| Compound | Space group | System | Method | Remark | Result |
|---|---|---|---|---|---|
| Ge | Fd-3m, cubic | undissociated screw dislocation with interstitial He at its core,, Burgers vector 1/2⟨110⟩, line along ⟨110⟩, core structure: glide set, reconstructed with a double period, one defect per 16.1 Å of line | HSE06 on r²SCAN geometries | not checked against measurements; an electronic state is unsure | most stable charge state at the dislocation core with the Fermi level 48% of the way up the gap 0.00 e; ground-state charge of the defect in bulk material away from the dislocation, Fermi level 48% of the gap above the valence band edge 0.00 e |
| interstitial La in amorphous MgSiO3 | - | Fermi level at mid-gap | DD-PBE0 on r²SCAN geometries | not checked against measurements; a learned potential made the glass | energetically favored charge state 3 e |
| interstitial Mo in amorphous Na2Si2O5 | - | Fermi level at mid-gap | r2SCAN | not checked against measurements; a learned potential made the glass; a higher charge may be more stable | energetically favored charge state 2 e |
| added Ir atom in a-Si:H (H content 10 at.%) | - | Fermi level at mid-gap | PBEsol on r²SCAN geometries | not checked against measurements; a learned potential made the glass; no lower charge was tried | energetically favored charge state -1 e |
| SiC | P63mc, hexagonal | scandium replacing silicon at the carbon-core 90° Shockley partial basal dislocation, 4H polytype, Burgers vector 1/3⟨1-100⟩, line along ⟨11-20⟩, glide plane (0001), core structure: glide set, with the double-period reconstruction, one defect per 12.3 Å of line | HSE06 on r²SCAN geometries | not checked against measurements | lowest-formation-energy charge state in the dislocation core, E_F at midgap -1 e; most stable charge state in the bulk with the Fermi level at mid-gap -1 e; (0/-1) transition level above the bulk valence band maximum for the defect at the dislocation core 1.17 eV; bulk defect level (0/-1) above E_v 0.38 eV |
| an extra Sr atom in hydrogenated amorphous silicon, with 10% H | - | Fermi level at mid-gap | PBEsol on r²SCAN geometries | not checked against measurements; a learned potential made the glass; no lower charge was tried; this method may prefer other sites | energetically favored charge state 0.00 e |
| interstitial Rh in amorphous Na2Si2O5 | - | Fermi level at mid-gap | r²SCAN+rVV10 on r²SCAN geometries | not checked against measurements; a learned potential made the glass | energetically favored charge state 1 e |